Calculated properties

formula	system	functional	result
gaseous SiFBrI2	name: bromofluorodiiodosilane	ωB97X-D3(BJ)	F–Si–I angle 108 degrees; I-Si-I bond angle 111 degrees
gaseous SiFCl2I	name: dichlorofluoroiodosilane	ωB97X-D3(BJ)	F–Si–I angle 109 degrees